First-principles data

r2SCAN gives an O atom (bonded to 2 In and 2 Ga; 3.04 Å from the defect) at interstitial H (charge -1; as H on metal; nearest metals Ga at 1.6 Å, Zn at 1.8 Å, Zn at 2.5 Å, Ga at 2.6 Å and Zn at 2.7 Å) in a-InGaZnO4 (cooling rate 3 K/ps) (remark: not checked against measurements; a learned potential made the glass; usually not the lowest form at this charge; without the cell's charged background, about 0.2 eV higher per unit of positive charge; with the core hole its sign may differ) an initial-state O 1s core-level shift (CLS) from the mean O binding energy in the defect-free film of 0.17 eV and an initial-state O 1s core-level shift (CLS) from the same atom's binding energy in the pristine structure of 0.07 eV.